Simulation summary

clean Pt(111), ordered monolayer of the carboxylic acid C13H26O2 (R-COOH → RCOO* + ½ H2, R = dodecyl), surface density 3.75 molecules per nm², 1 in each cell by rev-vdW-DF2 (remark: this kind of calculation missed its lab check; such changes were mostly too negative) -> Φ_coated − Φ_uncoated -1.85 eV
bare Cu(110), ordered monolayer of the amine C6H7N (R-NH2 → RNH2*, R = phenyl), 3.72 molecules per nm², 1 per cell by rev-vdW-DF2 (remark: this kind of calculation missed its lab check; such changes were mostly too negative; a thicker slab binds a little more weakly) -> Φ_coated − Φ_uncoated -1.60 eV
clean Co(0001), ordered monolayer of the alcohol C10H5F17O (R-OH → RO* + ½ H2, R = 1H,1H,2H,2H-perfluorodecyl), surface density 3.17 molecules per nm², 1 in each cell by BEEF-vdW on rev-vdW-DF2 geometries (remark: this kind of calculation missed its lab check; such changes were mostly too negative) -> Φ_coated − Φ_uncoated -0.46 eV
clean (10-10) facet of GaN, ordered monolayer of the sulfonic acid C10H5F17O3S (R-SO3H → RSO3* + H*, R = 1H,1H,2H,2H-perfluorodecyl, H* on a surface anion), surface density 3.04 molecules per nm², 1 in each cell by BEEF-vdW on rev-vdW-DF2 geometries (remark: this kind of calculation missed its lab check; such changes were mostly too negative) -> work function shift ΔΦ on coating (vacuum-level step, excluding band bending) 0.47 eV